{"formula": "ordered Sn₀.₂₅Ge₀.₇₅(112̄0) surface", "sg": "R3m, No. 160", "case": "hydrogen-terminated film, 8.5 Å thick", "xc": "PBE", "surface energy relative to the bulk and H2 molecules [J/m²]": 0.327}
{"formula": "diamond-cubic Ge", "sg": "Fd-3m", "case": "(001) surface, 10.1 Å film, hydrogen-capped", "xc": "PBE", "surface energy relative to the bulk and H2 molecules [J/m²]": 0.607}
{"formula": "Ge₆Si(1 0 0) surface", "sg": "C2/m, No. 12", "case": "hydrogen-terminated film, 16.3 Å thick", "xc": "LDA", "remark": "doubtful: it includes the strain energy of another functional's geometry", "surface energy relative to the bulk and H2 molecules [J/m²]": 0.172}
{"formula": "bct C", "sg": "I4/mmm", "case": "(101) surface, 8.6 Å film, hydrogen-capped", "xc": "PET-MAD-S 1.6+D3(BJ) (machine-learned potential)", "surface energy relative to the bulk and H2 molecules [J/m²]": -0.397}
{"formula": "GeSi₃Sn₂(1 0 0) surface", "sg": "Imm2, No. 44", "case": "hydrogen-terminated film, 8.2 Å thick", "xc": "optB86b-vdW", "remark": "doubtful: it includes the strain energy of another functional's geometry", "surface energy relative to the bulk and H2 molecules [J/m²]": 0.336}
{"formula": "zincblende Si₀.₅Ge₀.₅(1 1 0) surface", "sg": "F4̄3m, No. 216", "case": "hydrogen-terminated film, 4.0 Å thick", "xc": "MACE-MPA-0 (machine-learned potential)", "surface energy relative to the bulk and H2 molecules [J/m²]": 0.119}
{"formula": "Ge₅Si(1 0 0) surface", "sg": "I4̄m2, No. 119", "case": "hydrogen-terminated film, 8.0 Å thick", "xc": "MACE-MPA-0 (machine-learned potential)", "surface energy relative to the bulk and H2 molecules [J/m²]": 0.280}
{"formula": "diamond cubic silicon(1 1 1) surface", "sg": "Fd3̄m, No. 227", "case": "hydrogen-terminated film, 18.8 Å thick", "xc": "SevenNet-0 (machine-learned potential)", "surface energy relative to the bulk and H2 molecules [J/m²]": -0.037}
{"formula": "GeSi₂(0 0 1) surface", "sg": "C2/c, No. 15", "case": "hydrogen-terminated film, 6.5 Å thick", "xc": "BLYP", "remark": "doubtful: it includes the strain energy of another functional's geometry", "surface energy relative to the bulk and H2 molecules [J/m²]": 0.048}
{"formula": "Si₂Sn(0 1 0) surface", "sg": "Imm2, No. 44", "case": "hydrogen-terminated film, 12.4 Å thick", "xc": "PET-MAD-S 1.6 (machine-learned potential)", "surface energy relative to the bulk and H2 molecules [J/m²]": 0.408}
{"formula": "SnGe", "sg": "F-43m", "case": "(110) surface, 8.6 Å film, hydrogen-capped", "xc": "r2SCAN", "remark": "doubtful: it includes the strain energy of another functional's geometry", "surface energy relative to the bulk and H2 molecules [J/m²]": 0.445}
{"formula": "wurtzite tin carbide(112̄0) surface", "case": "hydrogen-terminated film, 7.1 Å thick", "xc": "PBEsol", "remark": "doubtful: it includes the strain energy of another functional's geometry", "surface energy relative to the bulk and H2 molecules [J/m²]": -0.235}